[WO(C6H4O2)(C6H5O2)(OH)] in water, distorted octahedral, singlet, ligand bound by 3 phenolic O and 1 phenolic OH, protonated at coordinated phenolic O; ligand, in any protonation state: catecholate / ωB97M-V/SMD//B3LYP-D4 with no outer waters / lowest Wiberg bond order from W to the ligand's phenolic O 0.69 / highest Wiberg bond order from W to the ligand's phenolic O 0.80 / Wiberg bond order from W to the ligand's phenolic OH 0.15 / Wiberg bond order between W and the oxo ligand 1.79 / W–OH Wiberg bond index 0.91